Computed values

Compound  Symmetry  Case  Method  Remark  Result
AgLu$_2$AsSe$_2$  I$\bar{4}$m2, #119  on the lattice of AgIn2AsSe2  optB88-vdW  -  calculated energy gap 1.23 eV
KNaCd₂Bi₂  P4mm  with the lattice vectors of KNaMg₂Bi₂  PBEsol  without LO-TO splitting  highest optical phonon frequency at Γ 134 cm-1
SiGa  Amm2, #38  -  r2SCAN  -  cell volume per atom 16.6 Å^3/atom
MgCu$_2$GeTe$_3$Se  Cm, #8  -  PBEsol  -  heat of formation -0.28 eV/atom